DFT results

Compound  Case  Functional  Remark  Shortest interfacial W-Ru bond, adsorbate W to substrate Ru [Å]  Shortest interfacial Cl-Ru bond, adsorbate Cl to substrate Ru [Å]  Largest change in W-Cl bond length on adsorption [Å]
WCl₅ adsorbed on the clean Ru(0001) surface  0.99 intact molecules per nm²  r2SCAN+rVV10  at best metastable, as a reacted form is lower in r2SCAN+rVV10  2.47  2.40  0.336